Compound	Symmetry	Case	Theory	Remark	Isotropic ²⁷Al HFCC [MHz]	Axial part b of the aluminum-27 hyperfine interaction (A∥ = A_iso + 2b) [MHz]
alpha-Al2O3	R-3c, rhombohedral	Y(Al)–V(O), charge +1, spin 1/2, about C1 symmetry, nucleus: Al with 5 O at 1.75 to 1.97 Å, 3.83 Å from the atom with the most spin	HSE06 hybrid DFT	the isotropic part lacks core polarization	23.6	4.86
AlN	-	Li(Al)–Zn(Al), charge -1, spin 1, about Cs symmetry, nucleus: Al with 4 N at 1.87 to 1.91 Å, 1.91 Å from the atom with the most spin	DD-PBE0 on HSE06 geometries	the isotropic part lacks core polarization	-12.2	0.66